First-principles data

a-Al2O3 (7.2 OH/nm²), reaction [C4H7O2]* + MoO2Cl2 → Cl* + [C4H7O2]MoO2Cl* at a full inhibitor layer of butanoic acid (bound by nPrCOOH + OH* → C4H7O2* + H2O; 4.5 per nm²), 1.11 nm² cell / optB88-vdW//r2SCAN+rVV10 (remark: not checked against measurements; an unconfirmed saddle; one patch of a glass that a learned potential made; the slab has a lower form) / apparent activation energy relative to the separated reactants 0.71 eV / activation energy E_a referenced to the adsorbed state 1.31 eV
amorphous indium gallium zinc oxide with an atomic ratio of In:Ga:Zn = 1:1:4, H atom (neighbours Zn at 1.83 Å (which has 4 O), Zn at 2.09 Å (4 O); nearest O at 2.21 and 2.30 Å) with the most spin in its sphere at interstitial H (charge 0; as H on metal; nearest metals Zn at 1.8 Å, Zn at 2.1 Å, Ga at 2.4 Å, Zn at 2.4 Å and Zn at 2.9 Å) / HSE06 on r2SCAN geometries (remark: a learned potential made the glass; this form is never the stable one in HSE06) / isotropic ¹H HFCC 1050 MHz / ¹H hyperfine coupling tensor principal component (smallest in magnitude) 1045 MHz / ¹H hyperfine coupling tensor principal component (intermediate in magnitude) 1052 MHz / ¹H hyperfine coupling tensor principal component (largest in magnitude) 1053 MHz
gaseous AlH2(MeCp) / PBE0-D3(BJ) / d_min(Al-C), centre to ligand 2.243 angstrom / longest Al-C bond length from the central atom to a ligand 2.289 angstrom / r(Al–H) between the central atom and the ligand 1.59 angstrom / central-atom Al partial charge, IAO scheme 0.84 e / Q_Bader(Al), central atom 2.27 e
a-Ta2O5 (4.7 OH/nm²), reaction O-H* + Ru(EtCp)(NC4H4) → O-Ru(EtCp)* + pyrrole (Ru(EtCp)(NC4H4) = (ethylcyclopentadienyl)(pyrrolyl)ruthenium), 1.27 nm² cell, gas at 10 Pa / transition-state theory on ωB97M-V//r2SCAN+rVV10 (remark: r2SCAN+rVV10 missed its lab check on sticking probabilities; a lower path may exist; one patch of a glass that a learned potential made; the slab has a lower form) / log10(r_net / s⁻¹) per site at 150 °C, competing reactions neglected -6.6 / log10(r_net / s⁻¹) per site at 250 °C, competing reactions neglected -2.0 / log10(r_net / s⁻¹) per site at 350 °C, competing reactions neglected 0.9 / log10(r_net / s⁻¹) per site at 450 °C, competing reactions neglected 1.8
excess Si atom in non-crystalline W2C, relaxed from the largest voids, mean over sites / DFT-r2SCAN (remark: not checked against measurements; a learned potential made the glass; the glass settled further at some sites) / formation energy in the Si-rich limit (bulk Si reference) 0.33 eV
monoclinic HfO2 [P21/c], Be on Hf's site, charge -2 / DFT-r2SCAN (remark: such values missed their lab check) / initial-state O 1s core-level shift ΔE_B with respect to the perfect crystal for the atom at 3.4 Å from the defect centre -0.31 eV / initial-state O 1s core-level shift ΔE_B with respect to the perfect crystal for the atom at 4.7 Å from the defect centre -0.56 eV
polar orthorhombic (Pca21) ZrO2 with Ca on 3.12% of the cation sites and Ta on 6.25% of the cation sites, stress-free, one quasi-random Zr29Ta2CaO64 cell, lowest unconstrained path found for polarization reversal in 32 formula units / DFT-r2SCAN (remark: not checked against measurements) / barrier height for polarization switching 33.0 meV per formula unit
Si–H oxidation reaction between SiHF2-H and H2O2 in water, 3 further explicit waters, etchant at 1 mol/L, multistep oxidation / ωB97M-V/SMD//B3LYP-D4 (remark: this method missed its lab check) / gas-phase electronic contribution to the activation free energy at 25 °C 21.9 kJ mol⁻¹ / implicit solvation contribution to the free energy barrier at 25 °C 17.5 kJ mol⁻¹ / contribution of the zero-point energy change to the free energy of activation at 25 °C -1.8 kJ mol⁻¹ / thermal enthalpy term in the activation free energy at 25 °C -0.2 kJ mol⁻¹ / −TΔ‡S (25 °C) 47.4 kJ mol⁻¹